Calculated properties

* Pd2Ge (P31m), Mn substituting for Ge (site 1 of 2), 1 in 9: MACE-MPA-0 (machine-learned potential) energy of substitution 1.5 eV
* PtTe2 (P-3m1), Fe substituting for Pt, 1 in 9: hybrid DFT (HSE06) energy of substitution 1.6 eV
* tetragonal MnRh2S4 (I41/amd), palladium substitutional on rhodium, 1 out of 8: BEEF-vdW energy of substitution 1.0 eV
* tetragonal YGa2Sb (P4/mmm), arsenic substitutional on antimony, 1 out of 8: hybrid DFT (HSE06) energy of substitution -0.1 eV
* trigonal RbTlS (P3m1), iodine substitutional on sulfur, 1 out of 9: hybrid DFT (HSE06) (remark: doubtful) energy of substitution 0.6 eV
* cubic Hf2Ru6C (Fm-3m), nitrogen substitutional on carbon, 1 out of 4: hybrid DFT (HSE06) energy of substitution 0.1 eV
* ilmenite-type ZnSnO3 (R-3), Be substituting for Zn, 1 in 8: vdW-DF3-opt2 (remark: doubtful: it includes the strain energy of another functional's geometry) energy of substitution -1.5 eV
* monoclinic Ti2AgAl3 (C2/m), gold substitutional on silver, 1 out of 6: DFT (r2SCAN) energy of substitution -0.9 eV
* tetragonal V7Ir (I4/mmm), manganese substitutional on vanadium (site 2 of 3), 1 out of 28: MACE-MPA-0 (machine-learned potential) energy of substitution -0.4 eV
* orthorhombic LaGaO3, yttrium substitutional on lanthanum, 1 out of 8: DFT (r2SCAN) energy of substitution 0.2 eV
* rhombohedral ZnGaAsS (R3m), tin substitutional on gallium, 1 out of 13: hybrid DFT (HSE06) (remark: doubtful: it includes the strain energy of another functional's geometry) energy of substitution 2.3 eV
* tetragonal AgHg2TlS4 (I-42m), aluminum substitutional on mercury, 1 out of 8: DFT (PBEsol) energy of substitution -1.8 eV
* tetragonal Cu3AsTe4 (I-42m), germanium substitutional on arsenic, 1 out of 4: r2SCAN+SOC (remark: doubtful: it includes the strain energy of another functional's geometry) energy of substitution -0.7 eV
* triclinic In3Ga2AlAs6 (P1), phosphorus substitutional on arsenic (site 1 of 3), 1 out of 18: DFT (r2SCAN) energy of substitution 0.0 eV
* tetragonal CaSc2Pt3 (P4/mmm), strontium substitutional on calcium, 1 out of 4: DFT (r2SCAN) energy of substitution 0.5 eV
* Ge8SSe5Te2 (Pm), Sb substituting for Ge (site 6 of 8), 1 in 16: DFT (LDA) (remark: doubtful: it includes the strain energy of another functional's geometry) energy of substitution 0.4 eV
* α-V2O5 (Pmmn), bismuth substitutional on vanadium, 1 out of 8: hybrid DFT (HSE06) (remark: doubtful: it relaxed to a cell whose proportions differ from the given one's by over 8%) energy of substitution 7.6 eV
* Ir3PtGa4 (P4/mmm), Zn substituting for Ga (14-fold site), 1 in 16: DFT (PBEsol) energy of substitution 0.3 eV
* CsNaTiO3 (Cmcm), P substituting for O (6-fold site), 1 in 18: DFT (LDA) (remark: doubtful: it includes the strain energy of another functional's geometry) energy of substitution 7.5 eV
* monoclinic CsKMgPb (Pm), antimony substitutional on lead, 1 out of 12: GAM energy of substitution -0.9 eV
* tetragonal Pd7GaAs2Te2 (I4/mmm), iodine substitutional on tellurium, 1 out of 4: DFT (r2SCAN) (remark: doubtful) energy of substitution 0.4 eV
* hexagonal LaRu2Ga3 (P6/mmm), germanium substitutional on gallium, 1 out of 18: SCAN+rVV10 (remark: doubtful: it includes the strain energy of another functional's geometry) energy of substitution 0.0 eV
* tetragonal La2Pd2In (P4/mbm), silver substitutional on palladium, 1 out of 12: r2SCAN+SOC energy of substitution 1.1 eV
* tetragonal Ga2Se5 (I4/m), zinc substitutional on gallium, 1 out of 8: DFT (PBEsol) energy of substitution 1.0 eV
* cubic BaPdP (P213), sulfur substitutional on phosphorus, 1 out of 16: hybrid DFT (HSE06) energy of substitution -0.7 eV
* ZrTa5Al2C4 (P-3m1), Hf substituting for Ta (site 3 of 3), 1 in 20: DFT (PBEsol) energy of substitution -0.7 eV
* SiO2 (P212121), Mg substituting for Si (site 2 of 2), 1 in 16: DFT (r2SCAN) energy of substitution 7.2 eV
* PdAl2 (Fm-3m), Ru substituting for Al, 1 in 32: MS1 (remark: doubtful: it includes the strain energy of another functional's geometry) energy of substitution 2.3 eV
* KZn2BO3Br2 (R32), Sb substituting for Zn, 1 in 14: vdW-DF2 (remark: doubtful: it includes the strain energy of another functional's geometry) energy of substitution 3.3 eV
* orthorhombic Ag3PSe4 (Pmn21), gold substitutional on silver (site 2 of 2), 1 out of 12: hybrid DFT (HSE06) (remark: doubtful: this method may have relaxed the cell to another structure than the given one) energy of substitution 0.4 eV
* tetragonal Bi2O2ClBr (P4mm), cadmium substitutional on bismuth (site 2 of 2), 1 out of 8: DFT (LDA) energy of substitution 2.1 eV
* hexagonal Hf4GeC2Bi (P-6m2), antimony substitutional on germanium, 1 out of 4: r2SCAN+D3(BJ)-ATM+SOC (remark: doubtful: it includes the strain energy of another functional's geometry) energy of substitution 0.2 eV